According to PET-OMat-S (machine-learned potential), tetragonal CuPd$_{2}$Hf (P4/mmm) has a formation energy of -0.58 eV per atom. At the optB88-vdW level, a L21 Ru$_{2}$TiSi(110) slab (thickness t = 6.3 Å) (remark: doubtful: it includes the strain energy of another functional's geometry) shows a surface energy of 2.55 J/m². According to r²SCAN, a Pd-on-B substitution (PdB) in cubic boron monoarsenide (F$\bar{4}$3m) (1/27 substitution) (remark: doubtful) has a substitution energy of 2.51 eV. At the HISS level, a hexagonal Cu$_{3}$Ti(10$\bar{1}$0) slab (P6$_{3}$/mmc) (thickness t = 9.2 Å) shows a calculated band gap of 0.00 eV. At the HSE level, a monoclinic ordered AlP$_{0.6}$As$_{0.4}$(010) slab (Cm) (thickness t = 5.9 Å) shows a calculated smallest direct gap of 1.192 eV. At the r²SCAN level, Bi substituting for Nb in a sheet of NbS2 (1 in 12) shows a work function of 5.55 eV. According to r²SCAN+rVV10, orthorhombic Pt$_{3}$MnO$_{6}$ (Cmmm) (remark: not the ground state) has a calculated gap between filled and empty levels of 0.138 eV. According to r²SCAN, a neutral Ga vacancy defect (VGa) (site 1 of 3) in orthorhombic SnGa$_{4}$Pd$_{3}$Ba$_{2}$ (C222) (30-atom cell, μ$_{i}$ = μ$_{i}$(pure element)) has a formation energy of 1.23 eV. According to LDA, a nanosheet of rhombohedral H$_{3}$OBr (R3m) (1-layer slab) (remark: doubtful) has an ionization potential of 7.86 eV. At the r²SCAN level, ScMnSi (P4/nmm) (remark: doubtful: it includes the strain energy of another functional's geometry) shows a formation energy of -0.63 eV per atom. According to GGA-PBEsol, monoclinic CuPt$_{5}$Co$_{4}$ (Cm) has a density of 16.16 g/cm³, a mean distance to the nearest neighbour of 2.511 Å, a lattice constant a of 16.18 Å, a lattice constant b of 2.676 Å, a lattice constant c of 6.220 Å and a β of the conventional cell of 103.3 °. At the SevenNet-l3i5 (machine-learned potential) level, a cubic SnCuRhMg(110) slab (F$\bar{4}$3m) (thickness t = 8.9 Å) shows a surface energy of 0.76 J/m². At the HSE level, a monoclinic AlIn$_{3}$N$_{2}$As$_{2}$(010) slab (Cm) (thickness t = 9.1 Å) shows a calculated smallest direct gap of 0.471 eV. At the SCAN+rVV10 level, hexagonal GaPdO$_{2}$ (P6$_{3}$/mmc) shows a density of states within about 0.4 eV of the Fermi level of 0.126 states/eV per atom. According to PET-OMat-S (machine-learned potential), tetragonal Cu$_{4}$PtRh (P4/mmm) has an elastic constant C44 of 101.2 GPa, a Poisson's ratio (Hill average) of 0.358, a longitudinal speed of sound in a polycrystal of 4.539 km/s, a transverse speed of sound in a polycrystal of 2.136 km/s and an elastic Debye temperature of 305.0 K. At the SOGGA level, cubic Co$_{2}$Ta (Fd$\bar{3}$m) shows a density of states within about 0.4 eV of the Fermi level of 1.382 states/eV per atom, a spin polarisation near the Fermi level of -11.05 % and a largest spin moment on one atom of 0.310 μB.